DFT results

DFT-PBEsol predicts that ordered Ba₁.₅Sr₁.₅Au₂Zn₂As₄ (C2/m) has a ΔH_mix relative to Ba₃Au₂Zn₂As₄ (P3̄m1) and Sr₃Au₂Zn₂As₄ (P3̄m1) of 6.418 meV/atom.